First-principles data

baddeleyite (ZrO2), Ti incorporated on the Zr sublattice, charge +1, spin 1/2, about C1 symmetry, nucleus: O with 3 Zr at 2.04 to 2.17 Å, 2.77 Å from the atom with the most spin by r2SCAN on HSE06 geometries (remark: a lower, rearranged state exists; in a test radical the isotropic part was over 25% off the all-electron value) → ¹⁷O isotropic hyperfine coupling constant -8.20 MHz, axial component of the ¹⁷O hyperfine tensor, (A∥ − A_iso)/2 -8.00 MHz
alpha-Al2O3, Al vacancy defect, charge +2, spin 3/2, about C1 symmetry, nucleus: O with 4 Al at 1.86 to 2.06 Å, 2.29 Å from the atom with the most spin by hybrid DFT (HSE06) (remark: a lower, rearranged state exists; the state is in doubt) → ¹⁷O isotropic hyperfine coupling constant -11.4 MHz, axial component of the ¹⁷O hyperfine tensor, (A∥ − A_iso)/2 -8.50 MHz, ¹⁷O quadrupole coupling constant 3.45 MHz, asymmetry parameter of the electric-field-gradient (EFG) tensor 0.78, spin-up minus spin-down electron count in the atom's Voronoi cell 0.146 electrons, spin-up minus spin-down s occupation in the atom's PAW sphere 0.005 electrons
beta-Ga2O3, C incorporated on the O sublattice, charge +1, spin 1/2, on the O site with 3 Ga at a mean 1.87 Å, about Cs symmetry, nucleus: O with 4 Ga at 1.91 to 2.07 Å, 2.73 Å from the atom with the most spin, mean of 2 alike by r2SCAN on HSE06 geometries (remark: this charge is never the stable one; in a test radical the isotropic part was over 25% off the all-electron value) → ¹⁷O isotropic hyperfine coupling constant -9.53 MHz, axial component of the ¹⁷O hyperfine tensor, (A∥ − A_iso)/2 -5.30 MHz
monoclinic HfO2, native O interstitial next to interstitial H, charge 0, spin 1/2, about C1 symmetry, nucleus: O with 1 O at 2.02 Å, 3 Hf at 2.18 to 2.19 Å and 1 H at 2.28 Å, with the most spin by hybrid DFT (HSE06) (remark: this charge is never the stable one) → ¹⁷O isotropic hyperfine coupling constant -47.8 MHz, axial component of the ¹⁷O hyperfine tensor, (A∥ − A_iso)/2 -112 MHz, ¹⁷O quadrupole coupling constant -10.1 MHz, asymmetry parameter of the electric-field-gradient (EFG) tensor 0.19, spin-up minus spin-down electron count in the atom's Voronoi cell 0.678 electrons, spin-up minus spin-down s occupation in the atom's PAW sphere 0.011 electrons
alpha-quartz SiO2, O vacancy defect next to Mg incorporated on the Si sublattice, charge -1, spin 1/2, about C1 symmetry, nucleus: O with 1 Si at 1.56 Å and 1 Mg at 1.85 Å, 3.99 Å from the atom with the most spin by DD-PBE0 on HSE06 geometries → ¹⁷O isotropic hyperfine coupling constant -6.87 MHz, axial component of the ¹⁷O hyperfine tensor, (A∥ − A_iso)/2 -1.26 MHz, ¹⁷O quadrupole coupling constant -2.86 MHz, spin-up minus spin-down electron count in the atom's Voronoi cell 0.010 electrons
B4 ZnO, N incorporated on the O sublattice next to Cu incorporated on the Zn sublattice, charge 0, spin 1, about C1 symmetry, nucleus: O with 4 Zn at 1.98 to 1.99 Å, 3.75 Å from the atom with the most spin by DD-PBE0 on HSE06 geometries → ¹⁷O isotropic hyperfine coupling constant -3.75 MHz, axial component of the ¹⁷O hyperfine tensor, (A∥ − A_iso)/2 -2.73 MHz, ¹⁷O quadrupole coupling constant -0.49 MHz, spin-up minus spin-down electron count in the atom's Voronoi cell 0.029 electrons
InGaZnO4 in P2/m, Os on Ga's site, Ga and Zn ordered in rows, charge +2, spin 1/2, about Cs symmetry, nucleus: O with 1 Ga at 1.93 Å, 2 Zn at 2.05 Å and 1 Os at 2.06 Å, 2.06 Å from the atom with the most spin by DD-PBE0 on HSE06 geometries → ¹⁷O isotropic hyperfine coupling constant 2.29 MHz, axial component of the ¹⁷O hyperfine tensor, (A∥ − A_iso)/2 -3.60 MHz, ¹⁷O quadrupole coupling constant -2.24 MHz, spin-up minus spin-down electron count in the atom's Voronoi cell 0.021 electrons
monoclinic ZrHfO4 in Pc, O vacancy defect, polar orthorhombic phase, Hf and Zr in alternate (001) planes, charge -1, spin 1/2, on the O site with 2 Hf and 2 Zr at a mean 2.19 Å, about C1 symmetry, nucleus: O with 2 Zr at 2.01 to 2.22 Å and 1 Hf at 2.08 Å, 2.22 Å from the atom with the most spin by hybrid DFT (HSE06) → ¹⁷O isotropic hyperfine coupling constant -9.36 MHz, axial component of the ¹⁷O hyperfine tensor, (A∥ − A_iso)/2 -3.18 MHz, ¹⁷O quadrupole coupling constant 1.71 MHz, asymmetry parameter of the electric-field-gradient (EFG) tensor 0.58, spin-up minus spin-down electron count in the atom's Voronoi cell 0.048 electrons, spin-up minus spin-down s occupation in the atom's PAW sphere 0.001 electrons
4H-SiC in P63mc, vacancy of Si next to interstitial O, 4H polytype, charge -1, spin 1/2, on the hexagonal site of Si, about Cs symmetry, nucleus: O with 2 C at 1.51 Å, part of the defect, 2.38 Å from the atom with the most spin by PBEsol on HSE06 geometries → ¹⁷O isotropic hyperfine coupling constant -73.9 MHz, axial component of the ¹⁷O hyperfine tensor, (A∥ − A_iso)/2 -5.90 MHz, ¹⁷O quadrupole coupling constant -11.9 MHz, spin-up minus spin-down electron count in the atom's Voronoi cell 0.051 electrons
zircon-type HfSiO4, O vacancy defect, charge -1, spin 1/2, about Cs symmetry, nucleus: O with 1 Si at 1.69 Å and 2 Hf at 2.09 to 2.23 Å, 3.94 Å from the atom with the most spin, mean of 2 alike by PBEsol on HSE06 geometries (remark: this charge is never the stable one) → ¹⁷O isotropic hyperfine coupling constant -12.7 MHz, axial component of the ¹⁷O hyperfine tensor, (A∥ − A_iso)/2 -1.53 MHz, spin-up minus spin-down electron count in the atom's Voronoi cell 0.012 electrons
MgO in Fm-3m, interstitial O, charge -1, spin 1/2, about D3d symmetry, nucleus: O with 6 Mg at 2.00 to 2.25 Å, 2.47 Å from the atom with the most spin, mean of 6 alike by hybrid DFT (HSE06) (remark: this charge is never the stable one) → ¹⁷O isotropic hyperfine coupling constant -7.77 MHz, axial component of the ¹⁷O hyperfine tensor, (A∥ − A_iso)/2 -2.41 MHz, ¹⁷O quadrupole coupling constant 1.77 MHz, asymmetry parameter of the electric-field-gradient (EFG) tensor 0.17, spin-up minus spin-down electron count in the atom's Voronoi cell 0.013 electrons, spin-up minus spin-down s occupation in the atom's PAW sphere 0.001 electrons
hexagonal La2O3 in P-3m1, O vacancy defect, charge +1, spin 1/2, on the O site with 6 La at a mean 2.73 Å, about D3d symmetry, nucleus: O with 4 La at 2.30 to 2.45 Å, 2.3 Å from the atom with the most spin, mean of 6 alike by DD-PBE0 on HSE06 geometries → ¹⁷O isotropic hyperfine coupling constant -4.23 MHz, axial component of the ¹⁷O hyperfine tensor, (A∥ − A_iso)/2 -0.64 MHz, ¹⁷O quadrupole coupling constant -0.50 MHz, spin-up minus spin-down electron count in the atom's Voronoi cell 0.005 electrons